Simulation summary

Crystal & Space group & Case & Method & Remark & Result \\
\hline
rhombohedral magnesium hexafluorostannate (MgSnF₆) & R3̄, rhombohedral & (112̄0) face, film 13.3 angstroms in thickness & DFT-HSE06 & - & mean nearest-neighbour distance 1.952 Å; extent of the slab's atomic coordinates along the surface normal 13.19 Å; shortest nearest-neighbor distance 1.891 Å \\
orthorhombic Cu₂MgS₄Si & Pmn2₁, orthorhombic & Re-on-Cu substitution (Re_Cu), substitution level 1/8 & MS2 & doubtful: differences from other cells or methods may come from unequal k-meshes, smearings or other settings & largest atomic spin magnetic moment 1.011 Bohr magnetons \\
monoclinic cobalt diselenide (CoSe₂) & C2/m, monoclinic & (100) face, film 8.8 angstroms in thickness & DFT-PBEsol & - & density of states N(E) averaged over approximately E_F ± 0.2 eV 0.614 states/eV per atom \\
hexagonal CrIr₂(101̄0) surface & P6̄2m, hexagonal & film 12.4 angstroms in thickness & DFT-r2SCAN & doubtful & WF 5.00 eV \\
TiSi3C4 & P3m1 & Ta substituting for Ti (site 2 of 2), 12.5% Ta & DD-r2SCANH & - & computed width of the largest electronic gap close to E_F 0.819 eV; computed electronic gap between occupied and empty levels 0.000 eV; total magnetization of the cell 1 Bohr magnetons; largest atomic spin magnetic moment 0.149 Bohr magnetons \\
hexagonal BPt₂ & P6₃/mmc, hexagonal & Ga-on-Pt substitution (Ga_Pt), substitution level 1/16 & DFT-HSE06 & - & density of states N(E) averaged over approximately E_F ± 0.4 eV 0.311 states/eV per atom \\
tetragonal copper cadmium germanium selenide & - & Li-on-Cd substitution (Li_Cd), substitution level 1/4 & optB88-vdW & doubtful: it includes the strain energy of another functional's geometry & energy of substitution -0.99 eV \\
monoclinic CsNaS₂Zn & C2/c, monoclinic & - & DFT-PBEsol & - & heat of formation -1.06 eV per atom \\
monoclinic silicon monosulfide (SiS) & C2/m, monoclinic & - & DFT (LDA) & doubtful: it relaxed to a cell whose proportions differ from the given one's by over 8% & computed E_gap 0.00 eV \\
WFe2Pt3 & P4/mmm & - & EAM (force field) & - & mean atomic volume 14.0 Å³ per atom \\
monoclinic GaIr₂NiZn₂Zr₃ & Cm, monoclinic & Sc-on-Zr substitution (Sc_Zr) (site 1 of 2), substitution level 1/9 & DFT-PBEsol & - & energy of substitution 0.00 eV \\
monoclinic ruthenium diselenide (RuSe₂) & C2/m, monoclinic & two-dimensional structure, thickness of 2 layers & r2SCAN+D3(BJ) & - & EA 4.64 eV \\
tetragonal Cl₄FeLi(100) surface & I4̄, tetragonal & film 5.6 angstroms in thickness & DFT-PBEsol & - & EA 6.02 eV \\
Hf2PtS6 & P-3m1 & P substituting for S (site 3 of 3), 1 in 24 & PET-OMat-S+D3(BJ) (machine-learned potential) & - & energy of substitution 2.61 eV \\
PdCuSn & I4/mmm & (001) surface, 13.5 Å film & r2SCAN+SOC & - & WF 4.63 eV \\
anti-rutile dititanium nitride(110) surface & - & film 6.9 angstroms in thickness & DFT-HSE06 & - & WF 3.59 eV \\
orthorhombic BiLiSr(100) surface & Pnma, orthorhombic & film 16.2 angstroms in thickness & PET-OMat-S (machine-learned potential) & doubtful: the cells may differ in a second way, such as a distortion that only some of them made, so their differences needn't come from the stated change & γ_surf 0.69 J/m² \\
Na2Tl6TeBr7 & Imm2 & close pair & DFT-HSE06 & - & computed width of the largest electronic gap close to E_F 1.135 eV; computed electronic gap between occupied and empty levels 1.135 eV \\
Pt13Ni3 & Amm2 & - & BEEF-vdW & - & density of states N(E) averaged over approximately E_F ± 0.4 eV 1.433 states/eV per atom; degree of spin polarisation around E_F -26.78 %; largest atomic spin magnetic moment 0.853 Bohr magnetons \\
cubic CrIr₃(111) surface & Pm3̄m, cubic & film 6.5 angstroms in thickness & DFT-PBEsol & doubtful & WF 5.37 eV \\
A15 Mo₃Pt & - & Ti-on-Mo substitution (Ti_Mo), substitution level 1/24 & MACE-MPA-0 (machine-learned potential) & - & energy of substitution -1.12 eV \\
tetragonal Cu₂MoTi₃(110) surface & P4/mmm, tetragonal & film 4.4 angstroms in thickness & DFT-HSE06 & - & computed E_gap 0.00 eV \\
monoclinic FeP₄Ru(110) surface & P2/m, monoclinic & film 7.3 angstroms in thickness & N12 & doubtful: it includes the strain energy of another functional's geometry & γ_surf 1.63 J/m² \\
hexagonal H₃LaO₃(0001) surface & - & film 7.6 angstroms in thickness & DFT-r2SCAN & - & ionization potential (IP) 5.83 eV \\